Calculated properties

a-InGaZnO4 (cooling rate 3 K/ps), Zn atom (with a share of the trapped electrons; neighbours O at 2.01, 2.07 and 2.07 Å; nearest metal Ga at 2.40 Å; 1.41 Å from the defect) at an O vacancy holding one H (charge -1; as H on metal; the missing O was bonded to 2 In and 1 Zn; nearest metals Zn at 1.4 Å, Ga at 1.5 Å, In at 2.4 Å, Zn at 2.9 Å and Zn at 3.5 Å) by HSE06 on r²SCAN geometries (remark: such values missed their lab check; a learned potential made the glass; metals trap two of the electrons, and in HSE06 such forms are almost never as stable as charge +1) -> C_Q(⁶⁷Zn) -26.3 MHz, electric field gradient asymmetry parameter 0.48
gas-phase reaction InCl2(NH2) → InCl2 + NH2 by a collision-limit estimate on CCSD(T)//PBE0-D3(BJ) (remark: not checked against measurements) -> maximum possible log10 k∞ at 200 °C, k∞ in s⁻¹ -13.9, maximum possible log10 k∞ at 300 °C, k∞ in s⁻¹ -8.4, maximum possible log10 k∞ at 400 °C, k∞ in s⁻¹ -4.5
skutterudite-type nickel triphosphide, r²SCAN geometry by HSE06 -> average Fermi velocity 3.80 ×10⁵ m/s
surface reaction CCHCHCHC_ads → CHCHC_ads + CHC_ads on Mo3Si(110), Si termination by optB88-vdW//rev-vdW-DF2 (remark: the same calculation in rev-vdW-DF2 missed its lab check) -> forward activation barrier from the adsorbed reactant 1.30 eV
O_i point defect near the interface of a-Al2O3 on a-InGa3Zn2O8, 1.2 Å into the amorphous Al2O3 from interface 2, bonded to 1 Ga + 1 O + 1 Zn at charge +2, bonded to 2 Al + 1 Zn at charge -2, Fermi level at the VBM of amorphous InGa3Zn2O8, against O2 molecules by HISS (remark: one site in one model; includes a wider rearrangement of the stack; not converged with the cell's size; not checked against measurements) -> formation energy, charge state -2 5.83 eV
the reaction SiH3F* → SiH3* + F* on Si-terminated Mo5Si3(110) by optB88-vdW//rev-vdW-DF2 (remark: not checked against measurements) -> reaction energy at infinite separation of the adsorbed species -0.18 eV
model SiOCH: methylated a-SiO2, 2.8 Si-CH3 nm⁻², 1.4 OH nm⁻², reaction O-H* + SiHCl3 → O-SiHCl2* + HCl, cell footprint 1.45 nm² by HSE06-D3(BJ)//r²SCAN+rVV10 (remark: not checked against measurements; one patch of a glass that a learned potential made; the slab may have a lower form) -> ΔEr for forming the adsorbed products from the non-interacting reactants -0.78 eV, reaction energy to the fully separated products, referenced to the separated reactants -0.52 eV, ΔE_des (gaseous product) 0.26 eV
the gas-phase ion-pair formation e⁻ + GaH2(OSiMe3) → GaH2⁺ + OSiMe3⁻ + e⁻ by ωB97M-V//ωB97X-D3(BJ) (remark: not checked against measurements) -> thermochemical onset at 0 K 8.79 eV
wurtzite AlN (P63mc), Si on N's site, charge 0, spin 1/2, about C1 symmetry, nucleus: N with 4 Al at 1.87 to 1.89 Å, 3.13 Å from the atom with the most spin by HSE06 -> PAW-sphere p spin population of the atom 0.016 electrons
bare buckled-dimer Si(100)-p(2×2) surface, gain peak (mostly the symmetric C-H stretch of CH3 bonded to C) in the infrared difference spectrum (after less before, reacting groups only, field normal to the surface, 20 cm-1 line width) of the step Hf(NEtMe)4 → Hf(NEtMe)3* + NEtMe*, cell covering 1.2 square nanometres by r²SCAN+rVV10 (remark: not checked against measurements; this method's intensities are noisy on Si and Ge, and weak ones by twofold or more; the product may have lower forms) -> IR intensity gain per cell, expressed as a single line of equal peak height 33 km/mol
aqueous conversion of [Hf(HO2)(OH)(H2O)5]²⁺ (distorted dodecahedral, singlet, ligand bound by 1 O and 1 OH, protonated at coordinated O) to [Hf(HO2)(OH)(H2O)4]²⁺ (pentagonal bipyramidal, singlet, ligand bound by 1 O and 1 OH, protonated at coordinated O), balanced by liquid water; ligand, in any protonation state: peroxide by r²SCAN-D4/SMD//B3LYP-D4 with no outer waters (remark: not checked against measurements) -> standard Gibbs energy difference (products − reactants) at 25 °C 4.1 kJ mol⁻¹
Cu on the Si site at the coincidence interface between tetragonal MoSi2(110) and Ti-terminated TiN(111), solute coverage 1 atom per 0.71 nm², 4:9 coincidence cell, 0.1° rotation, TiN strained 0.9% and 0.6% by PBEsol (remark: the same calculation in r2SCAN missed its lab check; an idealized interface, with no sites tried inside the TiN; the conductor would break within itself first) -> Rice-Wang embrittlement energy per solute atom, signed negative for embrittlers and positive for cohesion enhancers, solute ending up on the TiN fracture surface 0.62 eV